Calculated properties

Compound & Space group & Case & Method & Remark & Result \\
\hline
Zr2CoRuSi2 & C2/m & - & PBEsol & - & formation energy -0.9 eV/atom \\
ZrPt2Se6 & C2/m & under biaxial strain of -1.2% in the (001) plane & HSE06+D3 & - & computed band gap E_g 1.1 eV \\
Ba2Mg6In & P-3m1 & - & PBEsol & - & mean density of states in a window of roughly ±0.2 eV centred on E_F 0.620 states/eV per atom; C11 38.86 GPa; C12 20.89 GPa; C13 25.73 GPa; C33 31.17 GPa; C44 10.51 GPa \\
BaTaRhO6 & P312 & - & PBEsol & - & net magnetic moment μ 0.2 μ_B/atom \\
Co4Rh5Zn & P4/mmm & - & MACE-MPA-0 (machine-learned potential) & - & polycrystalline shear modulus in the Voigt-Reuss-Hill approximation 97.10 GPa; Young's modulus (Voigt–Reuss–Hill average) 251.6 GPa; C11 363.2 GPa; C12 83.61 GPa; C13 170.2 GPa; C33 269.5 GPa \\
Na2RuBr6 & R-3 & - & rev-vdW-DF2 & - & cell volume per atom 27 A^3/atom \\
Li8Si & I4/mmm & - & r²SCAN+rVV10 & doubtful: it includes the strain energy of another functional's geometry & formation energy -0.1 eV/atom \\
Ti2Co3Al & R-3m & - & SevenNet-l3i5 (machine-learned potential) & - & compression modulus 189 GPa \\
NaLiNb2S4 & P-3m1 & - & PBEsol & - & C13 40.75 GPa; C33 141.7 GPa; C44 48.51 GPa; ν_H 0.227; polycrystalline P-wave velocity 6.132 km/s; v_t (polycrystal) 3.642 km/s \\
Nb2MoWSe8 & Pm & under biaxial strain of -2% in the (001) plane & rev-vdW-DF2 & - & R at 589 nm 41.87 %; refractive index at 589 nm 4.477; absorption index k at 589 nm 0.900; refractive index at 193 nm 1.413; absorption index k at 193 nm 2.262 \\
AgInTe2 & P3m1 & under biaxial strain of +1.6% in the (0001) plane & r²SCAN & - & mean density of states in a window of roughly ±0.2 eV centred on E_F 0.130 states/eV per atom \\
In4SiS3 & Pmmm & - & LDA & doubtful: it includes the strain energy of another functional's geometry & relative energy vs. I4/mmm ordering 9.287 meV atom⁻¹ \\